Relaxed structures from a DFT study of a Ga vacancy near the interface of HfO2 on GaN(0001)

They can include metastable forms and reference structures, such as a clean host or a free molecule. Learned potentials proposed many of the starting structures, and made any amorphous part.

A periodic cell (Ga149H8Hf72N150O146, charge -2, net moment 1 μB), relaxed in HSE06:
525
Lattice="11.037 11.47 0 -11.92 11.47 0 0.3635 -0.1144 23.3649" pbc="T T T"
N -2.531 2.62 0.124
N -6.595 6.397 0.142
N 4.882 6.404 0.132
N -1.219 7.871 0.089
N -10.497 10.273 0.132
N 0.995 10.264 0.113
N -5.198 11.896 0.077
N 6.276 11.898 0.083
N -2.981 14.081 0.083
N -6.15 14.873 0.078
N 5.32 14.867 0.091
N 2.116 15.455 0.126
N 1.391 18.502 0.149
N -1.673 19.351 0.093
N 0.588 1.625 0.196
N 2.574 3.993 0.174
N -0.512 4.723 0.208
N 1.854 7.048 0.186
N -4.476 8.638 0.204
N 7.002 8.644 0.206
N -7.314 9.352 0.213
N 4.164 9.355 0.217
N 0.133 13.087 0.185
N -0.952 16.201 0.154
N -3.473 5.644 0.27
N -2.145 10.936 0.32
N 9.346 10.946 0.345
N -8.272 12.476 0.347
N -3.916 17.116 0.267
N 3.221 12.461 0.364
Ga 0.556 8.437 0.709
Ga -2.649 9.079 0.71
Ga -8.684 10.611 0.746
Ga 3.915 16.051 0.733
Ga 0.107 19.91 0.697
Ga -3.099 20.56 0.722
Ga 4.369 4.588 0.751
Ga 1.261 5.283 0.836
Ga -1.648 6.121 0.839
Ga -5.636 10.082 0.838
Ga 5.839 10.081 0.844
Ga 2.798 10.606 0.767
Ga -3.435 12.324 0.786
Ga 8.041 12.326 0.785
Ga -6.532 13.116 0.842
Ga -1.197 14.394 0.818
Ga -4.382 15.27 0.779
Ga 7.092 15.27 0.789
Ga 0.81 16.74 0.805
Ga -2.092 17.587 0.822
Ga -0.748 2.921 0.874
Ga 3.562 7.626 0.924
Ga 4.947 13.108 0.868
Ga 1.805 13.683 0.909
Ga 3.101 19.087 0.899
Ga -4.846 6.866 0.954
Ga 6.629 6.869 0.95
Ga -11.799 11.432 1.022
Ga -0.331 11.407 0.976
Ga -9.678 13.701 0.961
N 4.453 4.585 2.726
N 0.512 8.405 2.712
N -2.596 9.146 2.716
N -8.744 10.671 2.736
N -3.447 12.242 2.749
N 8.018 12.238 2.744
N 3.995 16.054 2.729
N 0.068 19.864 2.701
N -3.037 20.608 2.716
N -3.914 3.83 2.755
N 1.358 5.33 2.778
N -1.713 6.119 2.786
N 3.583 7.631 2.842
N -5.652 9.984 2.792
N 5.826 9.982 2.797
N 2.732 10.675 2.76
N -6.531 13.022 2.774
N 4.936 13.019 2.801
N 1.828 13.735 2.841
N -1.242 14.481 2.791
N -4.339 15.294 2.751
N 0.912 16.794 2.769
N -2.143 17.579 2.779
N -5.252 18.333 2.849
N 3.131 19.098 2.824
N -0.779 2.991 2.854
N -4.818 6.866 2.855
N -0.372 11.427 2.875
N -11.843 11.451 2.929
N -9.649 13.733 2.889
Ga -2.586 2.541 3.397
Ga -0.391 4.821 3.406
Ga -3.461 5.597 3.438
Ga 4.89 6.335 3.45
Ga 1.797 7.11 3.418
Ga -1.253 7.907 3.385
Ga -4.344 8.676 3.408
Ga 7.131 8.67 3.414
Ga -7.421 9.426 3.397
Ga 4.059 9.425 3.416
Ga -10.492 10.141 3.4
Ga 0.982 10.147 3.424
Ga -2.165 10.92 3.404
Ga 9.301 10.919 3.393
Ga 6.268 11.748 3.429
Ga -5.207 11.754 3.416
Ga -8.304 12.462 3.369
Ga 3.169 12.454 3.411
Ga -3.018 14.016 3.409
Ga -6.123 14.818 3.387
Ga 5.35 14.813 3.398
Ga 2.25 15.537 3.41
Ga -0.839 16.279 3.413
Ga -3.9 17.067 3.43
Ga 4.443 17.812 3.431
Ga 1.35 18.58 3.402
Ga -1.698 19.371 3.382
Ga 2.706 4.074 3.494
Ga 0.062 13.226 3.464
Ga 0.551 1.773 3.646
N 9.257 10.884 5.335
N -8.113 12.267 5.277
N 8.379 14.004 5.346
N -6.093 14.795 5.339
N 0.51 21.594 5.349
N 2.744 4.176 5.362
N -0.401 4.854 5.354
N -3.472 5.601 5.387
N 4.941 6.378 5.385
N 1.801 7.148 5.371
N -1.267 7.904 5.354
N 7.126 8.646 5.368
N -4.347 8.656 5.366
N -7.426 9.391 5.356
N 4.049 9.413 5.37
N 0.955 10.176 5.378
N -2.145 10.933 5.36
N -5.195 11.711 5.36
N 6.251 11.71 5.37
N 3.161 12.464 5.361
N 0.059 13.24 5.404
N -3.012 14.005 5.374
N 5.343 14.785 5.352
N 2.261 15.537 5.369
N -0.825 16.291 5.379
N -3.896 17.07 5.382
N 4.47 17.822 5.376
N 1.374 18.574 5.367
N -1.705 19.353 5.356
N 0.366 1.712 5.584
Ga -0.917 3.102 5.946
Ga 11.026 11.335 5.92
Ga 4.452 4.575 5.974
Ga 1.401 5.311 5.981
Ga -1.696 6.124 6.01
Ga -4.8 6.879 6.007
Ga 6.684 6.874 6.015
Ga 3.582 7.621 5.993
Ga 0.494 8.395 6.016
Ga 8.873 9.131 6.029
Ga -2.586 9.16 6.02
Ga -5.669 9.929 5.997
Ga 5.809 9.921 6.003
Ga -8.786 10.619 6.007
Ga 2.725 10.677 5.998
Ga -0.378 11.444 5.995
Ga -3.439 12.216 6.01
Ga 8.014 12.21 6.007
Ga -6.487 13.023 5.976
Ga 4.929 12.983 5.972
Ga 1.838 13.74 5.987
Ga -1.256 14.518 6.036
Ga -4.337 15.288 5.998
Ga 7.104 15.287 6.003
Ga 4.026 16.045 5.997
Ga 0.936 16.799 6.016
Ga -2.136 17.576 6.016
Ga 3.143 19.087 6.002
Ga 0.051 19.833 6.023
Ga 0.653 1.797 7.668
N -0.808 3.074 7.929
N 4.53 4.583 7.922
N -5.67 9.912 7.947
N -8.757 10.653 7.932
N 2.726 10.679 7.945
N 11.105 11.421 7.881
N -0.374 11.458 7.947
N -6.497 12.973 7.896
N 4.952 12.963 7.911
N 1.848 13.74 7.932
N 4.055 16.038 7.939
N 1.377 5.35 7.957
N -1.695 6.105 7.972
N -4.799 6.872 7.966
N 6.698 6.885 7.976
N 3.591 7.629 7.96
N 0.488 8.394 7.975
N -2.583 9.158 7.977
N 8.907 9.168 7.987
N 5.816 9.918 7.953
N -3.435 12.198 7.962
N 8.043 12.2 7.961
N -1.239 14.522 8.01
N -4.319 15.275 7.952
N 7.157 15.261 7.954
N 0.949 16.801 7.983
N -2.13 17.577 7.981
N 3.146 19.087 7.962
N 0.058 19.855 7.981
N 2.272 2.245 8.43
Ga 2.753 4.092 8.476
Ga -8.241 12.429 8.504
Ga 3.189 12.469 8.541
Ga 5.378 14.739 8.538
Ga -6.102 14.754 8.543
Ga -0.367 4.829 8.621
Ga -3.464 5.592 8.575
Ga 4.923 6.36 8.593
Ga 1.824 7.123 8.591
Ga -1.276 7.88 8.64
Ga -4.346 8.656 8.631
Ga 7.142 8.671 8.639
Ga -7.426 9.396 8.598
Ga 4.056 9.408 8.591
Ga 0.949 10.185 8.561
Ga -2.113 10.928 8.634
Ga 9.39 10.956 8.635
Ga -5.207 11.685 8.584
Ga 6.269 11.692 8.586
Ga 0.1 13.222 8.595
Ga -3.018 13.98 8.586
Ga 8.505 13.973 8.578
Ga 2.297 15.517 8.558
Ga -0.816 16.321 8.648
Ga -3.906 17.071 8.592
Ga 4.474 17.818 8.602
Ga 1.385 18.591 8.614
Ga -1.713 19.36 8.649
Ga 0.495 21.675 8.569
N 2.805 4.101 10.443
N -8.186 12.421 10.445
Ga 2.318 2.244 10.537
N -3.489 5.579 10.52
N 4.045 9.416 10.546
N 0.946 10.195 10.493
N -5.19 11.659 10.522
N 6.281 11.677 10.531
N 3.215 12.473 10.464
N -6.085 14.715 10.469
N 5.385 14.714 10.46
N 2.336 15.501 10.495
N -3.924 17.06 10.542
N 0.499 21.679 10.503
N -0.364 4.848 10.637
N 4.904 6.36 10.56
N 1.807 7.123 10.575
N -1.283 7.875 10.598
N -4.354 8.659 10.582
N 7.133 8.683 10.589
N -7.443 9.4 10.55
N -2.083 10.927 10.595
N 9.409 10.949 10.603
N 0.134 13.231 10.566
N -3.014 13.954 10.556
N 8.503 13.953 10.554
N 4.448 17.813 10.566
N 1.368 18.583 10.594
N -1.716 19.354 10.607
N -0.801 16.327 10.659
Ga 7.131 15.241 11.032
Ga 4.533 4.521 11.117
Ga 1.484 5.273 11.102
Ga 0.48 8.443 11.107
Ga -8.759 10.72 11.082
Ga 2.719 10.71 11.079
Ga 1.939 13.728 11.132
Ga -1.233 14.497 11.074
Ga -4.359 15.257 11.064
Ga 4.104 15.986 11.137
Ga 0.044 19.923 11.126
Ga -0.778 3.041 11.168
Ga -4.797 6.874 11.152
Ga 6.68 6.899 11.152
Ga 3.577 7.649 11.177
Ga -0.328 11.444 11.248
Ga -3.457 12.133 11.162
Ga 8.026 12.148 11.171
Ga -6.497 12.951 11.181
Ga 4.969 12.955 11.172
Ga 1.044 16.746 11.152
Ga 3.136 19.115 11.197
N 0.658 1.804 11.272
Ga -1.767 6.11 11.285
Ga -2.591 9.151 11.329
Ga 8.895 9.17 11.334
Ga -5.695 9.929 11.251
Ga 5.787 9.943 11.264
Ga 11.152 11.432 11.333
Ga -2.205 17.597 11.306
O 2.058 5.249 12.915
H -2.624 9.249 12.885
H 8.865 9.262 12.889
O 2.495 11.002 12.862
O -9.014 11.059 12.855
O -1.309 14.257 12.921
O 7.056 15.12 12.881
O -4.382 15.161 12.932
O -7.071 15.731 12.94
O -5.064 6.838 12.99
O 6.427 6.904 12.994
O 0.632 8.604 12.98
O -6.401 12.668 12.984
O 4.915 12.72 12.971
O 2.06 13.831 13.02
O 4.375 15.679 12.962
O 1.639 16.74 12.962
O 0.215 20.089 12.996
O -0.918 2.924 13.063
O -2.25 6.235 13.052
O 3.391 7.851 13.062
O -5.816 9.887 13.103
O 5.652 9.931 13.119
O -0.106 11.538 13.118
O -3.562 12.066 13.082
O 7.872 12.097 13.09
O -9.101 13.909 13.121
O -2.638 17.725 13.08
O 2.963 19.318 13.083
O -11.666 11.433 13.243
Hf 0.889 1.933 13.582
Hf 1.537 7.009 13.873
Hf -3.096 13.932 13.893
Hf 8.361 13.946 13.941
Hf 1.099 18.515 13.914
Hf 0.256 13.384 13.989
Hf -4.978 5.044 14.11
Hf -7.951 12.301 14.104
Hf -5.498 16.58 14.099
Hf -6.333 7.976 14.19
Hf 5.125 8.022 14.185
Hf 3.46 12.262 14.17
Hf 3.319 4.24 14.273
Hf 1.21 10.166 14.323
Hf -10.27 10.222 14.355
Hf 2.937 15.814 14.366
O -0.07 5.978 14.639
O 4.725 6.059 14.634
Hf -4.607 11.057 14.566
Hf 6.853 11.094 14.604
O 4.282 17.478 14.626
O -0.474 17.451 14.696
O 1.415 3.376 15.034
Hf -2.078 6.196 14.992
O -4.703 9.005 14.979
O 6.79 9.008 14.989
O -2.888 15.556 15.048
Hf -2.488 17.656 15.018
O -2.789 4.161 15.057
O -10.044 12.338 15.074
O 3.052 10.411 15.161
O -8.403 10.488 15.169
O 1.437 12.265 15.159
O 1.047 14.874 15.188
O -1.462 13.26 15.346
O 2.403 5.854 15.386
O 1.979 17.38 15.441
O -1.202 1.923 15.465
O 1.431 8.25 15.456
O 7.179 13.143 15.477
O -4.166 13.2 15.511
O -7.845 13.937 15.466
O 3.529 13.967 15.47
O 0.98 19.756 15.495
O -4.088 6.381 15.601
O -6.307 11.806 15.559
O 5.076 11.798 15.554
O -4.473 17.747 15.591
O -0.165 10.14 15.786
O -5.896 15.553 15.794
O 5.514 15.56 15.795
O -2.978 10.692 15.871
O 8.525 10.741 15.876
O -0.564 21.683 15.857
O 4.265 8.342 16.123
O -7.23 8.355 16.114
Hf 0.68 4.862 16.23
O -1.806 7.919 16.231
O -2.233 19.423 16.226
Hf 0.245 16.398 16.329
Hf 10.25 11.721 16.644
Hf -3.695 8.783 16.663
Hf 7.821 8.861 16.659
Hf -1.245 11.607 16.663
Hf -5.898 13.667 16.694
Hf 5.526 13.663 16.693
O -1.505 5.232 16.759
Hf -7.283 10.357 16.843
Hf -2.153 3.143 16.919
Hf 4.162 10.335 16.853
Hf -9.384 13.562 16.874
Hf -2.57 14.59 16.889
O -1.942 16.736 16.869
Hf 2.963 7.045 16.988
Hf 2.05 13.644 17.035
Hf 2.503 18.575 17.036
O 2.424 4.164 17.211
Hf 0.007 8.537 17.154
O -5.261 10.081 17.183
O 6.209 10.141 17.152
Hf -0.458 20.077 17.182
O 4.574 5.779 17.328
O 4.167 17.315 17.342
Hf -4.845 5.442 17.412
O 0.746 6.517 17.418
O 1.972 15.784 17.356
Hf -5.309 16.91 17.431
O 0.284 18.052 17.503
O 0.841 1.282 17.563
O 0.38 12.638 17.556
O -4.395 14.913 17.592
O 7.031 14.885 17.582
O -0.565 15.02 17.562
O -0.168 3.685 17.669
O -8.411 11.903 17.712
O 3.08 11.948 17.71
O 6.874 7.491 17.897
O 2.062 8.839 17.852
O 1.601 20.344 17.9
O -4.635 7.47 17.951
O -2.147 12.884 18.019
O 9.357 12.934 18.067
O -7.579 14.174 18.149
O 3.921 14.246 18.141
O -0.847 10.162 18.171
O -1.314 21.699 18.179
O -5.796 12.343 18.342
O 5.653 12.369 18.357
O -3.047 5.795 18.729
O -3.27 9.502 18.667
O 8.188 9.562 18.669
Hf 3.697 4.593 18.813
Hf -1.083 5.587 18.782
Hf 3.356 16.155 18.813
Hf -1.577 17.111 18.849
O -3.544 17.266 18.826
O 4.407 9.837 18.859
O -7.079 9.871 18.88
O 2.974 6.606 19.078
O -0.876 7.601 19.086
O 2.591 18.149 19.114
O -1.473 19.13 19.109
Hf 0.052 2.333 19.224
Hf -5.077 10.511 19.171
Hf 6.37 10.546 19.16
Hf -0.432 13.71 19.182
O -6.145 16.237 19.24
O 5.402 16.282 19.252
O 1.588 14.254 19.357
O 1.975 3.157 19.467
Hf -7.555 12.496 19.612
Hf 3.884 12.542 19.617
O -1.853 15.211 19.622
O -1.429 3.749 19.675
Hf -3.593 7.519 19.743
Hf -8.627 8.904 19.742
Hf 2.845 8.869 19.706
Hf -4.039 19.06 19.714
Hf -1.811 10.42 19.931
Hf 9.655 10.495 19.933
O -0.03 0.57 20.277
O 2.356 10.678 20.344
O -0.506 11.995 20.294
O 6.438 8.912 20.446
O -9.094 10.684 20.435
O -3.533 11.593 20.416
O 7.92 11.631 20.421
O -5.032 8.876 20.453
O 5.278 11.493 20.748
O -6.37 13.905 20.715
O 5.092 13.93 20.71
O -6.158 11.475 20.754
O 1.409 7.92 20.904
O -2.401 8.668 20.948
O 0.864 16.578 20.857
O 0.907 19.36 20.872
O 3.839 4.676 20.982
O -1.518 5.921 21.032
O 3.429 16.136 20.959
O -2.881 20.216 20.977
O 1.219 5.218 21.125
O -7.479 7.903 21.141
O 4.032 7.907 21.091
Hf -5.808 15.829 21.137
O -1.886 17.386 21.063
O -4.621 6.415 21.192
O -0.313 9.821 21.236
O -9.042 12.99 21.206
Hf 5.682 15.826 21.162
O -5.068 17.906 21.167
O -0.765 21.349 21.244
O 0.095 2.819 21.344
Hf -0.59 7.763 21.27
O 2.487 12.93 21.3
O -0.323 14.283 21.297
O -4 14.866 21.258
O 7.471 14.853 21.292
Hf -1.09 19.309 21.292
Hf 2.186 17.88 21.438
Hf 2.029 3.373 21.539
Hf 2.675 6.427 21.503
Hf -4.793 12.778 21.48
Hf 6.652 12.779 21.488
Hf 1.622 14.778 21.455
Hf -10.481 11.431 21.613
Hf 1.007 11.366 21.587
Hf -1.518 3.954 21.702
Hf -1.953 15.407 21.661
Hf -5.713 8.006 22.084
Hf 5.775 8.013 22.071
H -3.223 5.773 22.648
H -3.669 17.235 22.643
H -1.68 10.828 22.675
H 9.836 10.824 22.703
H -7.978 12.493 22.7
H 3.524 12.454 22.713
